{"formula": "TS for ligand exchange between PtF6 and SiH3N(CH3)2 in the gas phase giving Pt(N(CH3)2)F5 + SiH3F", "case": "triplet PES, step 2/2", "xc": "ωB97X-D3(BJ)", "net spin population on the first reactant fragment": 0.41}
{"formula": "exit-channel complex of the gas-phase RuH2Cl2 + AlH3 → RuH3Cl + AlH2Cl ligand exchange", "case": "spin multiplicity 3", "xc": "ωB97X-D3(BJ)", "net spin population on the first reactant fragment": 1.88}
{"formula": "TS of the ligand exchange MoI4(g) + SiH2Cl2(g) → MoHI3(g) + SiHCl2I(g)", "case": "S = 1 pathway", "xc": "ωB97X-V", "net spin population on the first reactant fragment": 1.96}